First-principles data

When a Zn atom (bonded to 4 O; 3.48 Å from the defect) at an O vacancy holding two H (charge 0; as two H on metals; the missing O was bonded to 2 In, 1 Ga and 1 Zn; nearest metals In at 2.1 Å, Zn at 2.2 Å, Ga at 2.3 Å, In at 2.6 Å and Zn at 3.0 Å) in InGaZnO4 (amorphous) is calculated with r2SCAN (remark: such values missed their lab check; a learned potential made the glass), the nuclear quadrupole coupling constant C_Q of ⁶⁷Zn is -16.6 MHz and the asymmetry parameter η of the electric field gradient tensor is 0.81.